First-principles data

Q: What does r2SCAN give for CaAgAlF6 (P-31c, no. 163)?
A: The me* (DOS) is 0.61 m0, the CB effective density of states at 300 K is 1.2e+19 per cm³, the energy distance from the lowest conduction band to the next is 1.22 eV, the hole DOS mass mdh is 50 m0, the Nv at 300 K is 8.9e+21 per cm³ and the energy separation between the two highest valence bands is 0.00 eV.

Q: What does r2SCAN give for HfTi2IrAu2Al3 (Amm2, no. 38)?
A: The G is 67.1 GPa, the Young's modulus of elasticity is 176 GPa, the transverse contraction ratio is 0.31, the theoretical density is 10.3 g/cm^3, the bulk modulus is 155 GPa and the A^U is 0.49.

Task: estimate the HSE06 result for LaPdSbO6 (P-31c, no. 163).
Answer: theoretical smallest direct gap 3.64 eV, theoretical energy gap including spin-orbit interaction 3.62 eV and theoretical smallest direct gap including spin–orbit coupling (SOC) 3.63 eV

Q: What does HSE06 give for Rb3Li2UCl9 (P-3m1, no. 164)?
A: The largest sphere-integrated U moment magnitude is 1.87 Bohr magnetons.

Task: estimate the r2SCAN+U result for Ce4IrBr5 (C2/m, no. 12).
Answer: μ_0M_s 0.20 T and spin polarization ratio at the Fermi level -76 %

Q: What does r2SCAN give for IrPdSb (P21/m, no. 11)?
A: The bulk modulus K is 150 GPa.

Task: estimate the r2SCAN result for Li4TiOsO6 (C2).
Answer: net magnetic moment μ 0.00 μB/atom

Q: What does r2SCAN give for Ba3GaAlSi2 (Imm2, no. 44)?
A: The R(450 nm) is 44 %, the R(550 nm) is 40 %, the R(633 nm) is 40 % and the R(650 nm) is 41 %.